DFT results

Cr2 O6 Sb1 Tl1 (R-3, #148); r2SCAN+rVV10; volume: 15.5 Å³ per atom